First-principles data

1. Ruddlesden-Popper Fe2Sr3O6, +4.5% shear, axes [001] and [110]: PBEsol (remark: not the ground state) magnetization M 0.76 μ_B/atom
2. InCu2Zr in Fm-3m, cubic: PBEsol ΔHf -0.27 eV per atom
3. W2TaS4 in C2/m, monoclinic: r2SCAN mean Ta-site bond distance (CN = 6) 2.500 angstrom
4. MgAgVO4 in I-4: PET-OMat-S (machine-learned potential) B0 48 GPa
5. Cu3Ni2Ag in P6/mmm, hexagonal: vdW-DF3-opt2 DOS near EF (about ±0.2 eV) 0.645 states/eV per atom
6. Sc6As3Te2Se in C2/m, monoclinic: r2SCAN mean separation ⟨d⟩ between selenium and its 6 closest neighbors 2.860 angstrom, mean separation ⟨d⟩ between tellurium and its 6 closest neighbors 2.959 angstrom
7. PdMn2Cr in Fm-3m, cubic: PBEsol (remark: doubtful: the cell is unstable against strain in DFT) elastic constant C11 75.63 GPa, elastic constant C12 131.4 GPa, elastic constant C44 82.73 GPa
8. La2Ni2Sn in Immm: BEEF-vdW calculated band gap 0.00 eV
9. Li2HgBr2I2 in P1: PBEsol average electron effective mass 0.41 m_0
10. ScNbGe in P4/nmm: PBEsol average volume per atom 18.5 A^3/atom
11. Zn2RuLa3 in P4/mmm, tetragonal, biaxially strained by -0.8% in the (001) plane: OFR2 DOS near EF (about ±0.2 eV) 1.033 states/eV per atom, strain energy 1.010 meV/atom, mean in-plane normal stress in the tension-positive convention -0.538 GPa
12. Al2GaP2As in Imm2, orthorhombic: r2SCAN lattice parameter a 3.917 angstrom, lattice parameter b 3.917 angstrom, c-axis length 16.57 angstrom, mass per unit volume 3.402 g/cm3, average nearest-neighbor distance 2.387 angstrom